{"formula": "rhombohedral ordered Mg0.2Cd0.6Hg0.2S", "sg": "R3m", "xc": "PBEsol", "electron band mass [m0]": 0.10}